Ca2 Mg6 Sb6 Sr1 [P$\bar{3}$1m, #162] by sX-LDA (remark: doubtful: it includes the strain energy of another functional's geometry) -> energy of mixing from CaMg2Sb2 and SrMg2Sb2 in the P-3m1 structure 3.262 meV/atom
BI3 [P63/m], at 8 GPa by HSE06+D3 -> lowest optical phonon at the zone centre (negative if imaginary) 54.23 cm⁻¹